First-principles data

At the r2SCAN level, Cu18Ga (R-3) shows a lightness in the CIE L*a*b* color space of 86, an a* coordinate in CIELAB color space of 2, a CIELAB yellow-blue coordinate b* of 9 and a CIE 1976 a,b chroma of 9.
According to r2SCAN, BaAg2Au (R-3m) has a lightness in the CIE L*a*b* color space of 79, an a* coordinate in CIELAB color space of 1, a CIELAB yellow-blue coordinate b* of 7 and a CIE 1976 a,b chroma of 7.
According to r2SCAN, Ag$_{3}$IrY$_{4}$ (No. 166) has a lightness in the CIE L*a*b* color space of 70, an a* coordinate in CIELAB color space of 7, a CIELAB yellow-blue coordinate b* of 7 and a CIE 1976 a,b chroma of 9.
According to r2SCAN, AuNb$_{2}$W (No. 65) has a lightness in the CIE L*a*b* color space of 82, an a* coordinate in CIELAB color space of -1, a CIELAB yellow-blue coordinate b* of 4 and a CIE 1976 a,b chroma of 4.
According to r2SCAN, CCaNiRh$_{2}$ (No. 123) has a lightness in the CIE L*a*b* color space of 81, an a* coordinate in CIELAB color space of 2, a CIELAB yellow-blue coordinate b* of 9 and a CIE 1976 a,b chroma of 9.
According to r2SCAN, IrRu$_{5}$Ti$_{6}$ (No. 71) has a lightness in the CIE L*a*b* color space of 81, an a* coordinate in CIELAB color space of 2, a CIELAB yellow-blue coordinate b* of -3 and a CIE 1976 a,b chroma of 4.
According to r2SCAN, GaHfPt (No. 190) has a lightness in the CIE L*a*b* color space of 78, an a* coordinate in CIELAB color space of 0.00, a CIELAB yellow-blue coordinate b* of 0.00 and a CIE 1976 a,b chroma of 0.00.
According to r2SCAN, Mg$_{7}$Sr$_{2}$ (No. 166) has a lightness in the CIE L*a*b* color space of 89, an a* coordinate in CIELAB color space of -2, a CIELAB yellow-blue coordinate b* of 3 and a CIE 1976 a,b chroma of 3.
At the r2SCAN level, B$_{2}$FeNb$_{2}$ (No. 71) shows a lightness in the CIE L*a*b* color space of 76, an a* coordinate in CIELAB color space of 2, a CIELAB yellow-blue coordinate b* of 2 and a CIE 1976 a,b chroma of 3.
At the r2SCAN level, Au$_{3}$Sr$_{2}$Zn$_{2}$ (No. 63) shows a lightness in the CIE L*a*b* color space of 83, an a* coordinate in CIELAB color space of -2, a CIELAB yellow-blue coordinate b* of 7 and a CIE 1976 a,b chroma of 8.
At the r2SCAN level, AuSc$_{3}$Si$_{3}$ (No. 12) shows a lightness in the CIE L*a*b* color space of 74, an a* coordinate in CIELAB color space of -1, a CIELAB yellow-blue coordinate b* of -1 and a CIE 1976 a,b chroma of 1.
According to r2SCAN, Ca2CuGa3Ge4 (P-4m2) has a lightness in the CIE L*a*b* color space of 80, an a* coordinate in CIELAB color space of -3, a CIELAB yellow-blue coordinate b* of 0.00 and a CIE 1976 a,b chroma of 3.
According to r2SCAN, Ga$_{5}$InZn (No. 123) has a lightness in the CIE L*a*b* color space of 96, an a* coordinate in CIELAB color space of -1, a CIELAB yellow-blue coordinate b* of 0.00 and a CIE 1976 a,b chroma of 1.
At the r2SCAN level, Ag2Au4Zn (Cmmm) shows a lightness in the CIE L*a*b* color space of 92, an a* coordinate in CIELAB color space of -1, a CIELAB yellow-blue coordinate b* of 19 and a CIE 1976 a,b chroma of 19.
According to r2SCAN, full-Heusler MnRh$_{2}$Sb (No. 225) has a lightness in the CIE L*a*b* color space of 70, an a* coordinate in CIELAB color space of 0.00, a CIELAB yellow-blue coordinate b* of 1 and a CIE 1976 a,b chroma of 1.
At the r2SCAN level, Ga$_{5}$Yb (No. 139) shows a lightness in the CIE L*a*b* color space of 82, an a* coordinate in CIELAB color space of -1, a CIELAB yellow-blue coordinate b* of -1 and a CIE 1976 a,b chroma of 1.